DFT results

With PBE0, we obtain for Zn substituting for Al in BiAlB2O6 (C2) (1 in 4) a calculated largest Eg near the Fermi energy of 4.649 eV, a calculated E_gap (HOMO-LUMO) of 1.478 eV, a total spin magnetic moment of the cell of 1 Bohr magnetons and a maximum site-projected spin moment of 0.232 Bohr magnetons.
With SOGGA, we obtain for the (101) facet of Au4Cu (I4/mmm, no. 139) (t_film = 11.3 Å) an electron work function of 5.0 eV.
Calculations on Se_O (next to 1 Te) in γ-tellurium(IV) oxide (P212121, no. 19) (sublattice concentration 1/16) with WC yield a calculated largest Eg near the Fermi energy of 2.386 eV and a calculated E_gap (HOMO-LUMO) of 2.386 eV. In experiments on undoped TeO2 (P41212), the optical gap is 3.5 eV.
With MACE-MPA-0 (machine-learned potential), we obtain for neutral V_Ti (site 1 of 2) in TiTaC (R3m, no. 160) (24-atom supercell, elemental reference states) an E_f of 4.2 eV.